First-principles data

CoGa2Se4 in I-42m was studied in DFT (PBEsol), where its mass per unit volume equals 5.353 g/cm3, its mean NN distance equals 2.368 Å, its cell length a equals 5.395 Å, its c-axis length equals 10.96 Å and its average Co-site bond length (4 nearest neighbors) equals 2.344 Å. Within rev-vdW-DF2, TaSn3S4Se4 in P3m1 (remark: doubtful: it includes the strain energy of another functional's geometry) is found to have an E_f of -0.5 eV per atom. calcite LuBO3 in R-3c was studied in DFT (PBEsol), where its bulk modulus K equals 155 GPa. Within WC, Sr4Ag in No. 221 is found to have an E_f of 0.0 eV per atom. Within r2SCAN+rVV10, Mg3Pt2ZnSi2 in No. 156 is found to have a density of states within about 0.2 eV of the Fermi energy of 0.255 states/eV per atom. Within DFT (PBEsol), AgAlSnS4 in No. 82 is found to have a zero-frequency electronic refractive index (directional average) of 2.613 and a n_e − n_o of -0.040. In3AlAsP3 in No. 25 was studied in MACE-MPA-0 (machine-learned potential), where its mean atomic volume equals 26 Å³/atom. HfNi6Al in No. 187 was studied in rev-vdW-DF2, where its density of states within about 0.2 eV of the Fermi energy equals 0.834 states/eV per atom.